Task: estimate the harmonic transition-state theory on r2SCAN+rVV10//rev-vdW-DF2 result for the reaction IrCp(CO)2* + O* → IrCp(CO)* + CO2* on Ir(111) precovered with 7.4 O per nm² (surface cell area 1.61 nm²) (remark: the same calculation in rev-vdW-DF2 missed its lab check on clean surfaces' barriers; the barrier may be far too high, as the path may not begin at the reactant's lowest pose; may be too fast, as any rise to the separated fragments isn't counted).
Answer: log10 of the site-normalized forward rate constant in s⁻¹ at unit coverages, 200 °C 0.0, log10 of the site-normalized forward rate constant in s⁻¹ at unit coverages, 300 °C 2.3 and log10 of the site-normalized forward rate constant in s⁻¹ at unit coverages, 400 °C 3.9

Q: What does harmonic transition-state theory on rev-vdW-DF2 give for the reaction tmeda* → CH3N(CH2)CH2CH2N(CH3)CH3* + H* on Co/Si-terminated CoSi2(110) (tmeda: tetramethylethylenediamine) (remark: this method missed its lab check on barriers)?
A: The log10 of the forward rate constant in s⁻¹ at 200 °C is 5.0, the log10 of the forward rate constant in s⁻¹ at 300 °C is 6.5, the log10 of the forward rate constant in s⁻¹ at 400 °C is 7.6, the base-10 logarithm of the per-site reverse rate constant in s⁻¹ at 300 °C and unit coverages is 5.7 and the common logarithm of the reaction probability per molecule striking the surface from the gas at 300 °C is -0.8.